monoclinic CaAlSnGe2 [Cm] was studied in r2SCAN (remark: doubtful: the cell and its end members may not have kept one structure), where its enthalpy of mixing ΔH_mix from the P-3m1 end members CaAl2Ge2 and CaSn2Ge2 equals 77.11 meV/atom.